Calculations on BeHgS₂ [Pmc2₁, no. 26] with PET-MAD-S 1.6 (machine-learned potential) (remark: without LO-TO splitting) yield a maximum zone-center phonon frequency (no LO-TO splitting) of 583 1/cm.

With r²SCAN, we obtain for Ba₂TlTaO₆ [Fm-3m, no. 225] (remark: without LO-TO splitting) a maximum zone-center phonon frequency (no LO-TO splitting) of 807 1/cm.

With optB88-vdW, we obtain for PdIn [Pm-3m] (remark: without LO-TO splitting) a maximum zone-center phonon frequency (no LO-TO splitting) of 128 1/cm.

Calculations on BaSr₂Al₄O₉ [R-3m, no. 166] with r²SCAN (remark: without LO-TO splitting) yield a maximum zone-center phonon frequency (no LO-TO splitting) of 766 1/cm.